| crystal | system | functional | remark | stable charge state throughout the Ge band gap [e] |
|---|---|---|---|---|
| interstitial H in the HfO2/Ge(001) interface region | 0.5 Å into the Ge from interface 2, the lower (001) face of Ge against HfO2, bonded to 1 O at charge +1, bonded to 1 O at charge -1 | HISS | one site in one model; shallow levels aren't counted; its depth differs with its charge | 1 |
| V_O defect in the interface region of Al2O3 on Ge(001) | in amorphous Al2O3, 6.0 Å from interface 1 (Al2O3 on the top Ge(001) surface), site bonded to 3 Al | HISS | one site in one model; shallow levels aren't counted; includes a wider rearrangement of the stack; a lower structure may be missing | 2 |
| V_O defect in the interface region of GeO2 on Ge(001) | site in the amorphous GeO2 film, 4.8 Å off interface 1, CN = 2 (Ge) | TASK | one site in one model; shallow levels aren't counted | 0.00 |